We ran HSE06 on zinc hexafluorotitanate in R-3, rhombohedral and found that its calculated energy gap is 6.57 eV.
When Ta-site Mo in Li5TaO5 in C2/m, monoclinic is calculated with r2SCAN, against HSE06's band edges, the donor ionization energy ΔED from the conduction band edge is 2.32 eV, the acceptor ionisation energy (EA − EV) is 3.88 eV, the deepest defect level measured from the nearest band edge is 2.32 eV, the defect-related photoluminescence (PL) peak energy is 2.01 eV and the classical energy barrier to non-radiative capture at the defect is 0.98 eV.
When Ba3Ir4In4 in I-43m, cubic (compare: mixture) is calculated with PBEsol against the same mixture relaxed again, the PBEsol energy relative to the mixture of competing phases is 20 meV per atom.
When the (210) face of TiMo3As4 in Pm, monoclinic is calculated with r2SCAN+rVV10, the surface energy γ is 1.72 J m-2.
When Ca2MnF6 in P42/mnm, tetragonal is calculated with r2SCAN+U+rVV10 (remark: the magnetic order is undecided), the maximum local magnetic moment is 4.27 μ_B, the magnetization is 0.44 T and the magnetic energy difference ΔE = E_other − EFM (lowest-energy other order) is 0.0 meV per magnetic atom.
When CsCdAuS2 in Cmme is calculated with r2SCAN+rVV10, the formation energy from the elements is -0.88 eV per atom.
When Cd4MnSeS4 in I-4, tetragonal is calculated with HSE06, the calculated direct band gap is 1.89 eV and the bandgap calculated with spin–orbit coupling (SOC) is 1.86 eV.
When the (21-30) surface of 2H-AgCoO2 in P63/mmc (no spin) is calculated with r2SCAN+U+rVV10, the surface energy γ is 1.91 J m-2.